Calculated properties

Co3 Fe1 Mn2 Si6 (space group No. 12) by PBEsol+DMFT => largest lasting magnetic moment of any d shell in the paramagnetic regime 0.239 μB, instantaneous d-shell moment (maximum over sites) 1.719 μB, quasiparticle mass enhancement 1.298
MoPd3 (space group I4/mmm) by PBEsol+DMFT => largest lasting magnetic moment of any d shell in the paramagnetic regime 0.478 μB, instantaneous d-shell moment (maximum over sites) 1.924 μB, quasiparticle mass enhancement 1.315
Nb2Ta2CN3 (space group P3m1), on the lattice of Nb2Mo2CN3 by PBEsol+DMFT => largest lasting magnetic moment of any d shell in the paramagnetic regime 0.105 μB, instantaneous d-shell moment (maximum over sites) 1.640 μB, quasiparticle mass enhancement 1.055
Br5 Cs2 Mo1 (space group No. 123) by PBEsol+DMFT (remark: not the ground state) => largest lasting magnetic moment of any d shell in the paramagnetic regime 2.839 μB, instantaneous d-shell moment (maximum over sites) 3.042 μB
Co2 N1 (space group No. 58), strained +5.4% in shear between [001] and [100] by PBEsol+DMFT => largest lasting magnetic moment of any d shell in the paramagnetic regime 0.281 μB, instantaneous d-shell moment (maximum over sites) 1.543 μB, quasiparticle mass enhancement 1.615
Nb2 Tl1 (space group No. 139) by PBEsol+DMFT => largest lasting magnetic moment of any d shell in the paramagnetic regime 0.114 μB, instantaneous d-shell moment (maximum over sites) 1.753 μB, quasiparticle mass enhancement 1.132
Rh3Al (space group P63/mmc) by PBEsol+DMFT => largest lasting magnetic moment of any d shell in the paramagnetic regime 0.066 μB, instantaneous d-shell moment (maximum over sites) 1.239 μB, quasiparticle mass enhancement 1.150
TaMnCoAl (space group F-43m), at 4.5 GPa by PBEsol+DMFT => largest lasting magnetic moment of any d shell in the paramagnetic regime 0.069 μB, instantaneous d-shell moment (maximum over sites) 1.704 μB
SrTiIr (space group P4/nmm) by PBEsol+DMFT => largest lasting magnetic moment of any d shell in the paramagnetic regime 0.182 μB, instantaneous d-shell moment (maximum over sites) 1.597 μB, quasiparticle mass enhancement 1.107
Co5 W1 (space group No. 189) by PBEsol+DMFT => largest lasting magnetic moment of any d shell in the paramagnetic regime 0.358 μB, instantaneous d-shell moment (maximum over sites) 1.502 μB, quasiparticle mass enhancement 1.613
O2 Pd1 Rb2 (space group No. 71) by PBEsol+DMFT => largest lasting magnetic moment of any d shell in the paramagnetic regime 0.030 μB, instantaneous d-shell moment (maximum over sites) 0.834 μB
Co3 Ge1 Ni1 Si3 (space group No. 146) by PBEsol+DMFT => largest lasting magnetic moment of any d shell in the paramagnetic regime 0.080 μB, instantaneous d-shell moment (maximum over sites) 1.326 μB, quasiparticle mass enhancement 1.228
Zr2RuN3 (space group P-3m1) by PBEsol+DMFT => largest lasting magnetic moment of any d shell in the paramagnetic regime 0.000 μB, instantaneous d-shell moment (maximum over sites) 1.303 μB, quasiparticle mass enhancement 1.020
CsCl-type RuAl, strained +4.5% in shear between [001] and [110] by PBEsol+DMFT => largest lasting magnetic moment of any d shell in the paramagnetic regime 0.135 μB, instantaneous d-shell moment (maximum over sites) 1.405 μB, quasiparticle mass enhancement 1.202
Cd1 Fe3 (space group No. 65) by PBEsol+DMFT (remark: doubtful: the cells may differ in a second way, such as a distortion that only some of them made, so their differences needn't come from the stated change) => largest lasting magnetic moment of any d shell in the paramagnetic regime 1.956 μB, instantaneous d-shell moment (maximum over sites) 2.398 μB
wolframite-type InVO4 (space group P2/c), at 3 GPa by PBEsol+DMFT => largest lasting magnetic moment of any d shell in the paramagnetic regime 0.000 μB, instantaneous d-shell moment (maximum over sites) 1.454 μB
Hf2 Se4 Te2 Ti1 (space group No. 156) by PBEsol+DMFT => largest lasting magnetic moment of any d shell in the paramagnetic regime 0.095 μB, instantaneous d-shell moment (maximum over sites) 1.497 μB, quasiparticle mass enhancement 1.095
As1 Ca2 Rh3 (space group No. 166), +0.5% equibiaxial strain in (0001) by PBEsol+DMFT => largest lasting magnetic moment of any d shell in the paramagnetic regime 0.060 μB, instantaneous d-shell moment (maximum over sites) 1.089 μB, quasiparticle mass enhancement 1.119
Fe4 S4 Ti1 (space group No. 87) by PBEsol+DMFT => largest lasting magnetic moment of any d shell in the paramagnetic regime 2.456 μB, instantaneous d-shell moment (maximum over sites) 2.723 μB
Al4 Fe1 Ru3 (space group No. 123) by PBEsol+DMFT => largest lasting magnetic moment of any d shell in the paramagnetic regime 1.622 μB, instantaneous d-shell moment (maximum over sites) 2.170 μB, quasiparticle mass enhancement 2.641
Ge1 O4 Ti1 (space group No. 88), at the lattice parameters of HfGeO4 by PBEsol+DMFT => largest lasting magnetic moment of any d shell in the paramagnetic regime 0.000 μB, instantaneous d-shell moment (maximum over sites) 1.145 μB
ScHfNi (space group P4/nmm), on the lattice of YHfNi by PBEsol+DMFT => largest lasting magnetic moment of any d shell in the paramagnetic regime 0.012 μB, instantaneous d-shell moment (maximum over sites) 1.046 μB, quasiparticle mass enhancement 1.039
Au1 Mo1 Zr2 (space group No. 225) by PBEsol+DMFT => largest lasting magnetic moment of any d shell in the paramagnetic regime 0.086 μB, instantaneous d-shell moment (maximum over sites) 1.692 μB, quasiparticle mass enhancement 1.030
N2 Ta1 Ti1 (space group No. 31) by PBEsol+DMFT => largest lasting magnetic moment of any d shell in the paramagnetic regime 0.094 μB, instantaneous d-shell moment (maximum over sites) 1.414 μB, quasiparticle mass enhancement 1.085